compound & symmetry & system & method & remark & surface energy γ [J/m^2] \\
\hline
BaSr3Sb2O & I4mm & (100) surface, 12.4 Å film & r2SCAN meta-GGA & - & 0.81 \\
ordered Cs$_{0.4}$Li$_{0.6}$I(010) surface & C2/m & d$_{slab}$ = 4.7 Å & PET-OMat-S (machine-learned potential) & - & 0.08 \\
Y5ScCu4 & P4/mmm & (110) surface, 7.3 Å film & HSE06 hybrid DFT & doubtful: it includes the strain energy of another functional's geometry & 1.12 \\
Hg5S3Se2 & C2 & (100) surface, 4.7 Å film & DFT (PBEsol) & - & 0.28 \\
Mg5Rh4Pd & P4/mmm & (110) surface, 8.8 Å film & r²SCAN+rVV10 & doubtful: it includes the strain energy of another functional's geometry & 1.83 \\
lithium zirconium selenide (LiZrSe$_{2}$) & P$\bar{3}$m1 & (10$\bar{1}$0)-oriented surface, d$_{slab}$ = 9.6 Å & PET-OMAD-S (machine-learned potential) & - & 0.61 \\
radium lanthanum osmium oxide (Ra$_{2}$LaOsO$_{6}$) & Fm$\bar{3}$m & (110)-oriented surface, d$_{slab}$ = 6.1 Å & HSE06 hybrid DFT & not the ground state; doubtful: it includes the strain energy of another functional's geometry & 1.10 \\
strontium palladium copper arsenide (Sr$_{2}$PdCuAs$_{2}$) & P$\bar{6}$m2 & (11$\bar{2}$0)-oriented surface, d$_{slab}$ = 8.4 Å & HSEsol & doubtful: it includes the strain energy of another functional's geometry & 1.04 \\
MgAuZn2 & I-4m2 & (100) surface, 12.2 Å film & r2SCAN meta-GGA & - & 1.00 \\
cesium scandium silver fluoride (Cs$_{2}$ScAgF$_{6}$) & Fm$\bar{3}$m & (110)-oriented surface, d$_{slab}$ = 6.3 Å & r²SCAN+rVV10 & - & 0.47 \\
intermetallic BaIr$_{2}$PdGa$_{4}$(11$\bar{2}$0) surface & R$\bar{3}$m & d$_{slab}$ = 4.3 Å & BEEF-vdW & doubtful: it includes the strain energy of another functional's geometry & 0.91 \\
copper hafnium selenide (Cu$_{2}$HfSe$_{3}$) & C2/m & (110)-oriented surface, d$_{slab}$ = 11.2 Å & MACE-MPA-0 (machine-learned potential) & - & 0.45 \\
barium iron rhodium arsenide (BaFeRhAs$_{2}$) & I$\bar{4}$m2 & (100)-oriented surface, d$_{slab}$ = 4.0 Å & r2SCAN meta-GGA & - & 0.81 \\
intermetallic IrPd$_{2}$Sn$_{4}$(11$\bar{2}$0) surface & R$\bar{3}$m & d$_{slab}$ = 10.5 Å & r2SCAN meta-GGA & - & 1.04 \\
intermetallic Sr$_{5}$Mg(10$\bar{1}$0) surface & P$\bar{6}$2m & d$_{slab}$ = 6.1 Å & BLYP & - & 0.43 \\
Ba5Ag & P4/mmm & (110) surface, 8.8 Å film & HISS & doubtful: it includes the strain energy of another functional's geometry & 0.30 \\
tantalum oxide (TaO) & Pm$\bar{3}$m & (110)-oriented surface, d$_{slab}$ = 6.9 Å & AM05 & doubtful: it includes the strain energy of another functional's geometry & 3.03 \\
intermetallic YSc$_{2}$Al(110) surface & P4mm & d$_{slab}$ = 9.4 Å & PET-OMat-S (machine-learned potential) & - & 0.98 \\
ordered In$_{0.6}$Al$_{0.4}$P(010) surface & Cm & d$_{slab}$ = 6.1 Å & PET-MAD-S 1.6 (machine-learned potential) & - & 0.87 \\
PbCd2STe2 & P3m1 & (11-20) surface, 11.7 Å film & r²SCAN+SOC & doubtful: it includes the strain energy of another functional's geometry & 0.21 \\
intermetallic BaCa$_{2}$Au$_{2}$(110) surface & Cmc2$_{1}$ & d$_{slab}$ = 8.3 Å & DFT (PBEsol) & - & 0.67 \\
cesium nickel chloride (Cs$_{2}$NiCl$_{5}$) & I4mm & (100)-oriented surface, d$_{slab}$ = 10.8 Å & HSE06 hybrid DFT & - & 0.11 \\
tantalum molybdenum silicide (TaMo$_{2}$Si$_{6}$) & C2/m & (100)-oriented surface, d$_{slab}$ = 17.8 Å & DFT (PBEsol) & - & 2.70 \\
Ge$_{2}$Sb$_{2}$SeTe$_{4}$(010) surface & Cm & d$_{slab}$ = 8.9 Å & r2SCAN meta-GGA & - & 0.21 \\
intermetallic Nb$_{2}$V$_{3}$Al(10$\bar{1}$0) surface & P6$_{3}$/mmc & d$_{slab}$ = 4.2 Å & DFT (PBEsol) & - & 2.82 \\
ZrCoBC(100) surface & P4/nmm & d$_{slab}$ = 8.4 Å & SevenNet-0 (machine-learned potential) & - & 2.25 \\
CaAg$_{2}$GeF$_{8}$(010) surface & Cmmm & d$_{slab}$ = 3.8 Å & DFT-LDA & doubtful: it includes the strain energy of another functional's geometry & 0.22 \\
intermetallic Fe$_{3}$Co$_{2}$(110) surface & P4/mmm & d$_{slab}$ = 4.0 Å & MACE-MPA-0 (machine-learned potential) & - & 2.27 \\
NiNbO4 & C2/m & (100) surface, 11.4 Å film & MACE-MPA-0 (machine-learned potential) & - & 1.25 \\
K$_{2}$OsO$_{2}$Cl$_{4}$(101) surface & I4/mmm & d$_{slab}$ = 16.3 Å & DFT (PBEsol) & - & 0.06 \\
L12 FePd$_{3}$(311) surface & - & d$_{slab}$ = 6.9 Å & DFT (PBEsol) & - & 2.04 \\
intermetallic La$_{2}$Rh(11$\bar{2}$0) surface & R$\bar{3}$m & d$_{slab}$ = 4.2 Å & DFT (PBEsol) & - & 1.03 \\